{"compound": "zircon-type HfSiO₄", "method": "r2SCAN", "self-trapping energy of the hole polaron [eV]": 0.36, "depth of the hole polaron level [eV]": 1.35}
{"compound": "SrZn₃Ti₄O₁₂ (strontium zinc titanium oxide)", "space_group": "No. 204", "method": "r2SCAN", "self-trapping energy of the hole polaron [eV]": 0.35, "depth of the hole polaron level [eV]": 0.98}
{"compound": "BiBeB3O7", "space_group": "Pc", "method": "r2SCAN", "self-trapping energy of the hole polaron [eV]": 0.70, "depth of the hole polaron level [eV]": 2.20}
{"compound": "TiGeF₆", "space_group": "No. 146", "method": "r2SCAN+rVV10", "self-trapping energy of the hole polaron [eV]": 1.82, "depth of the hole polaron level [eV]": 3.29}
{"compound": "Al5V5O20·H2O", "space_group": "P1", "method": "r2SCAN", "self-trapping energy of the hole polaron [eV]": 1.12, "depth of the hole polaron level [eV]": 2.19, "O-centered hole polaron level depth [eV]": 2.19}
{"compound": "TaVO₅ (tantalum vanadium oxide)", "space_group": "No. 62", "method": "r2SCAN", "self-trapping energy of the hole polaron [eV]": 0.57, "depth of the hole polaron level [eV]": 1.68}
{"compound": "LuAlO₃ perovskite", "method": "r2SCAN", "self-trapping energy of the hole polaron [eV]": 0.45, "depth of the hole polaron level [eV]": 1.37}
{"compound": "MgO", "space_group": "Fm-3m", "method": "r2SCAN+rVV10", "self-trapping energy of the hole polaron [eV]": 0.31, "depth of the hole polaron level [eV]": 1.06}
{"compound": "BiB₃O₆", "space_group": "No. 29", "method": "r2SCAN", "self-trapping energy of the hole polaron [eV]": 0.57, "depth of the hole polaron level [eV]": 2.11}
{"compound": "Ge₂BrF₃", "space_group": "No. 19", "method": "r2SCAN+rVV10", "self-trapping energy of the hole polaron [eV]": 0.91, "depth of the hole polaron level [eV]": 2.37}
{"compound": "Ba₂ErNbO₆ (barium erbium niobium oxide)", "space_group": "No. 87", "method": "r2SCAN", "self-trapping energy of the hole polaron [eV]": 0.50, "depth of the hole polaron level [eV]": 1.64}
{"compound": "Rb₂MgZnF₆ (rubidium magnesium zinc fluoride)", "space_group": "No. 123", "method": "r2SCAN", "self-trapping energy of the hole polaron [eV]": 0.77, "depth of the hole polaron level [eV]": 2.36, "self-trapped hole (STH) migration energy [eV]": 0.33}
{"compound": "Sc3O4F", "space_group": "Cmc21", "method": "r2SCAN", "self-trapping energy of the hole polaron [eV]": 0.73, "depth of the hole polaron level [eV]": 1.98}
{"compound": "delafossite CuAlO₂", "space_group": "No. 166", "method": "r2SCAN", "remark": "no self-trapped carrier was found", "self-trapping energy of the hole polaron [eV]": 0.00}
{"compound": "calcite-type AlBO₃", "method": "r2SCAN", "self-trapping energy of the hole polaron [eV]": 0.62, "depth of the hole polaron level [eV]": 1.92}
{"compound": "ScSbO₃", "space_group": "No. 148", "method": "r2SCAN+rVV10", "self-trapping energy of the hole polaron [eV]": 0.11, "depth of the hole polaron level [eV]": 0.90}